DFT results

Crystal & Space group & System & Method & Remark & Total magnetic moment per atom [μB/atom] \\
\hline
Fe$_3$Ir$_8$ & C2/m & under +2.25% shear between [001] and [010] & DFT (r2SCAN) & - & 0.9 \\
AgCo4 & I4/m & - & DFT (r2SCAN) & - & 1.5 \\
FePt$_2$Ga & I4/mmm & ε_[001] = +2%, uniaxial & PBEsol+SOC & - & 0.8 \\
Sr2FeNbO6 & C2/m & -1.2% uniaxial strain along [010] & HISS & not the ground state & 0.5 \\
Fe$_3$Pd$_5$ & P4/mmm & - & DFT-PBEsol & - & 1.3 \\
ErAlB$_2$O$_6$ & R-3 & - & MGGAC & - & 0.3 \\
AlB2-type CrB2 & P6/mmm & - & DFT (r2SCAN) & - & 0.7 \\
MnFe$_5$PtCo & Amm2 & - & GAM & - & 2.5 \\
Ti3ReSe8 & P-3m1 & - & DFT (LDA) & - & 0.0 \\
GdPd2Si2 & I4/mmm & -1.5% uniaxial strain along [001] & DFT-PBEsol & - & 1.4 \\
Co$_3$Pt$_3$Cu & Cm & - & DFT (r2SCAN) & - & 1.0 \\
Co$_4$PtRh$_3$ & R3m & - & BEEF-vdW & - & 1.0 \\